* Al4CoGd2Ge2(100) slab in I4/mmm, No. 139, film thickness 4.1 Å: HSE06 WF 3.53 eV